Computed values

alpha-Al₂O₃, tellurium incorporated on the oxygen sublattice (Te_O), net spin moment: 1 μB for charge +1, 0 μB for charge 0 by HISS (remark: this method missed its lab check) -> donor level (+1/0) above E_v 4.26 eV, donor ionization energy (+1/0) 5.18 eV